First-principles data

aluminium nitride, pair made of B substituting for Al and Ca substituting for Al (B_Al–Ca_Al), q = +1, S = 1, approximate C1 symmetry by PBEsol on HSE06 geometries -> N↑ − N↓ summed over all Al atoms 0.04 electrons, N↑ − N↓ summed over all B atoms 0.00 electrons, N↑ − N↓ summed over all Ca atoms 0.05 electrons, N↑ − N↓ summed over all N atoms 1.91 electrons
alpha-aluminium oxide (R-3c), pair made of C substituting for Al and Mg substituting for Al (C_Al–Mg_Al), q = +1, S = 1/2, approximately C1 symmetry by DD-PBE0 on HSE06 geometries -> N↑ − N↓ summed over all Al atoms -0.01 electrons, N↑ − N↓ summed over all C atoms 0.00 electrons, N↑ − N↓ summed over all Mg atoms 0.00 electrons, N↑ − N↓ summed over all O atoms 1.01 electrons